First-principles data

[r2SCAN] Mo solute at the Σ5(310)[001] STGB in fcc Rh, solute at the Rh site with the most free volume, 1 atom per 0.91 nm² (remark: this method missed its lab check): solute segregation energy, referenced to a substitutional site in bulk Rh (negative values favour segregation) = 0.33 eV